DFT results

Within OFR2, the Ag-Ga-Sn compound AgGa₆Sn (space group P4/mmm) is found to have a DOS within ~0.4 eV of EF of 0.367 states/eV per atom.